First-principles data

dissociative electron attachment to gas-phase SiCl3(O2CH) yielding Cl⁻ and SiCl2(O2CH) by B2GP-PLYP-D3(BJ)//ωB97X-D3(BJ) (remark: not checked against measurements) => thermochemical onset at 0 K 1.18 eV
the gas-phase dissociative ionization e⁻ + SbHF → SbF + H⁺ + 2 e⁻ by ωB97M-V//ωB97X-D3(BJ) (remark: not checked against measurements) => thermochemical onset at 0 K 16.01 eV
the gas-phase ion-pair formation e⁻ + Si(vinyl)Cl2 → Si(vinyl)Cl⁺ + Cl⁻ + e⁻ by r²SCAN-D4//ωB97X-D3(BJ) (remark: not checked against measurements) => thermochemical onset at 0 K 8.22 eV
electron-impact fragmentation of OsBr3 gas into the cation OsBr2⁺ and the atomic anion Br⁻ by B2GP-PLYP-D3(BJ)//ωB97X-D3(BJ) (remark: not checked against measurements) => thermochemical onset at 0 K 8.46 eV
the gas-phase dissociative ionization e⁻ + InHMe2 → InHMe + CH3⁺ + 2 e⁻ by B2GP-PLYP-D3(BJ)//ωB97X-D3(BJ) (remark: not checked against measurements) => thermochemical onset at 0 K 12.44 eV
gas-phase dissociative electron attachment e⁻ + HCOOMe → OCH3 + HCO⁻, parent molecule: methyl formate by CCSD(T)//ωB97X-D3(BJ) (remark: not checked against measurements) => thermochemical onset at 0 K 3.94 eV
gas-phase ion-pair formation e⁻ + SiMe3Cl → SiMe3⁺ + Cl⁻ + e⁻ by CCSD(T)//ωB97X-D3(BJ) (remark: not checked against measurements) => thermochemical onset at 0 K 7.77 eV
dissociative electron attachment to gas-phase CHBrI2 yielding Br⁻ and CHI2 by ωB97M-V//ωB97X-D3(BJ) (remark: not checked against measurements) => thermochemical onset at 0 K -0.78 eV
gas-phase C2F5⁺ production via e⁻ + CF3CF2CH3 → C2F5⁺ + CH3 + 2e⁻, parent molecule: 1,1,1,2,2-pentafluoropropane by CCSD(T)//ωB97X-D3(BJ) => thermochemical onset at 0 K 13.52 eV
the gas-phase dissociative ionization e⁻ + FeF2(CO)4 → FeF(CO)4 + F⁺ + 2 e⁻ by B2GP-PLYP-D3(BJ)//ωB97X-D3(BJ) (remark: not checked against measurements; the double hybrid and the other functionals disagree; a ground state's spin is unsure) => thermochemical onset at 0 K 19.84 eV
gas-phase ion-pair formation e⁻ + PbMe → Pb⁺ + CH3⁻ + e⁻ by PBE0-D3(BJ)//ωB97X-D3(BJ) (remark: not checked against measurements) => thermochemical onset at 0 K 8.69 eV
gas-phase dissociative ionization e⁻ + SiMe3(NH2) → SiMe3 + NH2⁺ + 2 e⁻ by B2GP-PLYP-D3(BJ)//ωB97X-D3(BJ) (remark: not checked against measurements) => thermochemical onset at 0 K 15.66 eV
dissociative electron attachment to gas-phase GeCl3I yielding GeCl3⁻ + I by PBE0-D3(BJ)//ωB97X-D3(BJ) (remark: not checked against measurements) => thermochemical onset at 0 K -1.22 eV
reaction AlH2(SH)(g) + e⁻ → AlH2⁺(g) + SH⁻(g) + e⁻ by ωB97M-V//ωB97X-D3(BJ) (remark: not checked against measurements) => thermochemical onset at 0 K 8.88 eV
dissociative electron attachment to gas-phase CoF2(OH) yielding F⁻ and CoF(OH) by ωB97M-V//ωB97X-D3(BJ) (remark: not checked against measurements) => thermochemical onset at 0 K -0.30 eV
gas-phase Sc(NH2)2⁺ production via e⁻ + Sc(NH2)3 → Sc(NH2)2⁺ + NH2 + 2e⁻ by r²SCAN-D4//ωB97X-D3(BJ) (remark: not checked against measurements) => thermochemical onset at 0 K 9.85 eV
gas-phase dissociative electron attachment e⁻ + SiHMe(OEt) → SiHMe + OEt⁻ by B2GP-PLYP-D3(BJ)//ωB97X-D3(BJ) (remark: not checked against measurements) => thermochemical onset at 0 K 2.23 eV
the gas-phase ion-pair formation e⁻ + SiH2(NH2)2 → SiH(NH2)2⁺ + H⁻ + e⁻ by B2GP-PLYP-D3(BJ)//ωB97X-D3(BJ) (remark: not checked against measurements) => thermochemical onset at 0 K 9.17 eV
the gas-phase dissociative ionization e⁻ + GaMe3(AsH3) → GaMe2(AsH3) + CH3⁺ + 2 e⁻ by ωB97M-V//ωB97X-D3(BJ) (remark: not checked against measurements) => thermochemical onset at 0 K 13.02 eV
the gas-phase dissociative ionization e⁻ + SnH3(SiH3) → SnH2(SiH3) + H⁺ + 2 e⁻ by ωB97M-V//ωB97X-D3(BJ) (remark: not checked against measurements) => thermochemical onset at 0 K 16.59 eV
gas-phase dissociative electron attachment e⁻ + RhCp → Rh⁻ + Cp by B2GP-PLYP-D3(BJ)//ωB97X-D3(BJ) (remark: not checked against measurements; an atom's spin-orbit lowering may be too small) => thermochemical onset at 0 K 2.26 eV
the gas-phase dissociative electron attachment e⁻ + AlPhCl → AlPh + Cl⁻ by r²SCAN-D4//ωB97X-D3(BJ) (remark: not checked against measurements) => thermochemical onset at 0 K 0.37 eV
gas-phase dissociative ionization e⁻ + Rh(MeCp)(C2H4)2 → Rh(C2H4)2 + MeCp⁺ + 2 e⁻ by B2GP-PLYP-D3(BJ)//ωB97X-D3(BJ) (remark: not checked against measurements; a ground state's spin is unsure) => thermochemical onset at 0 K 11.71 eV
the gas-phase ion-pair formation e⁻ + MoCp(CO)(NO) → Mo(CO)(NO)⁺ + Cp⁻ + e⁻ by PBE0-D3(BJ)//ωB97X-D3(BJ) (remark: not checked against measurements; the double hybrid and the other functionals disagree) => thermochemical onset at 0 K 9.84 eV